Calculated properties

Calculations on diethylzinc adsorbed on a full inhibitor layer of aniline (bound by aniline + OH* → C6H6N* + H2O; 4.2 per nm²), less one molecule per cell, on amorphous HfO2 with 6.7 OH per nm² (1.19 nm² cell) with transition-state theory on ωB97M-V//r2SCAN+rVV10 (remark: not checked against measurements; one patch of a glass that a learned potential made; with estimated vibrations) yield an activation energy of non-dissociative desorption at 250 °C (Arrhenius) of 0.78 eV, a log10 of the molecular desorption rate constant in s⁻¹ at 150 °C of 7.7, a log10 of the molecular desorption rate constant in s⁻¹ at 250 °C of 9.5 and a log10 of the molecular desorption rate constant in s⁻¹ at 350 °C of 10.7. With transition-state theory on optB88-vdW//r2SCAN+rVV10, we obtain for tricarbonyl(trimethylenemethane)ruthenium adsorbed on a full inhibitor layer of 1,2-ethanedithiol (bound by ethanedithiol → C2H5S2* + ½ H2; 3.4 per nm²), less one molecule per cell, on clean TiN (100) facet (1.78 nm² supercell) (remark: not checked against measurements; the reference layer relaxed to a lower form; with estimated vibrations) an activation energy of non-dissociative desorption at 250 °C (Arrhenius) of 1.02 eV, a log10 of the molecular desorption rate constant in s⁻¹ at 150 °C of 7.2, a log10 of the molecular desorption rate constant in s⁻¹ at 250 °C of 9.6 and a log10 of the molecular desorption rate constant in s⁻¹ at 350 °C of 11.1. Calculations on MoOCl4 adsorbed on amorphous SiO$_2$ slab terminated by 4.1 F per nm² (1.45 nm² supercell) with transition-state theory on r2SCAN+rVV10 (remark: not checked against measurements; one patch of a glass that a learned potential made; the slab has a lower form) yield an activation energy of non-dissociative desorption at 250 °C (Arrhenius) of 0.58 eV, a lg(A/s⁻¹) for desorption of the undissociated molecule, T = 250 °C of 16.9, a log10 of the molecular desorption rate constant in s⁻¹ at 150 °C of 10.0, a log10 of the molecular desorption rate constant in s⁻¹ at 250 °C of 11.3, a log10 of the molecular desorption rate constant in s⁻¹ at 350 °C of 12.2 and a log10 of the molecular desorption rate constant in s⁻¹ at 450 °C of 12.8. Calculations on tris(tert-butoxy)(hydroxy)silane adsorbed on a full inhibitor layer of aniline (bound by aniline → C6H6N* + ½ H2; 2.7 per nm²), less one molecule per cell, on bare W(110) (1.48 nm² cell) with transition-state theory on rev-vdW-DF2//r2SCAN+rVV10 (remark: not checked against measurements; with estimated vibrations) yield an activation energy of non-dissociative desorption at 250 °C (Arrhenius) of 1.22 eV, a log10 of the molecular desorption rate constant in s⁻¹ at 150 °C of 5.1, a log10 of the molecular desorption rate constant in s⁻¹ at 250 °C of 7.9 and a log10 of the molecular desorption rate constant in s⁻¹ at 350 °C of 9.7.